Relaxed structures from a DFT study of the gas-phase protolysis ZrF4 + (CH3)2NNH2 → Zr(CH3N(CH3)NH)F3 + HF

They can include metastable forms and fragments. Learned potentials proposed many of the starting structures.

A free molecule (2 C, 3 F, 7 H, 2 N and 1 Zr atoms, singlet), relaxed in ωB97X-D3(BJ):
15
pbc="F F F"
Zr 0.784 1.587 -0.961
C 0.241 -1.606 -0.224
H -0.66 -2.246 -0.238
H 0.96 -2.013 0.502
H 0.703 -1.606 -1.22
N -0.102 -0.232 0.147
C -0.647 -0.123 1.502
H 0.075 -0.535 2.221
H -0.82 0.935 1.738
H -1.599 -0.678 1.587
N -0.876 0.447 -0.834
H -1.803 0.073 -0.991
F 0.327 2.89 -2.305
F 2.292 0.574 -1.607
F 1.127 2.533 0.683

The reactants' complex (2 C, 4 F, 8 H, 2 N and 1 Zr atoms, singlet), relaxed in ωB97X-D3(BJ):
17
pbc="F F F"
Zr 1.396 -1.378 -0.479
F 0.174 -2.746 -1.047
F 3.194 -2.03 -0.663
F 1.305 -1.577 1.474
F 1.433 -0.218 -2.065
C -1.162 0.054 1.28
H -0.588 -0.501 2.031
H -2.06 -0.526 1.028
H -1.463 1.044 1.67
N -0.359 0.191 0.06
C -1.077 0.926 -0.986
H -1.974 0.35 -1.247
H -1.377 1.93 -0.632
H -0.44 1.002 -1.877
N 0.93 0.807 0.345
H 1.006 1.034 1.331
H 1.061 1.637 -0.224
